Calculated properties

r2SCAN+rVV10 predicts that TaAlSi38C40 (space group Pmm2, no. 25) has a calculated band gap of 1.65 eV.